Task: estimate the one-shot HSE06 on r2SCAN+rVV10 orbitals and geometries result for free-standing rs-MgO(100) (bulk space group Fm-3m, thickness of 12 cation layers) (uncovered surfaces) (remark: not checked against measurements).
Answer: E_surf (mean of both faces) 0.98 J m⁻² and energy relative to the bulk rock salt (Fm-3m) phase 89.3 meV per cation